Formula & Space group & Theory & Optical absorption threshold at 10 per micron [eV] & Reflectance (589 nm) [%] & RI at 589 nm & k at 589 nm & RI at 193 nm & k at 193 nm \\
\hline
Ga2Al4As3Sb3 & P3m1 & TASK & 2.697 & 28.36 & 3.267 & 0.191 & 1.517 & 2.612 \\